Simulation summary

a-InGaZnO4, O atom (of a hydroxyl; neighbours Ga at 2.08 Å (which has 5 O), Zn at 2.11 Å (4 O), In at 2.19 Å (5 O); H at 0.973 Å; 0.97 Å from the defect) at an O vacancy holding two H (charge +2; as one H on metal and a hydroxyl; the missing O was bonded to 2 In and 1 Ga; nearest metals Ga at 1.8 Å, In at 2.1 Å, In at 3.0 Å, Ga at 3.7 Å and Ga at 3.7 Å); r2SCAN (remark: not checked against measurements; a learned potential made the glass; without the cell's charged background, about 0.2 eV higher per unit of positive charge; with the core hole its sign may differ); initial-state O 1s binding-energy shift (relative to its element's mean in the defect-free film): 0.94 eV; initial-state O 1s binding-energy shift (relative to the same atom without the defect): 1.97 eV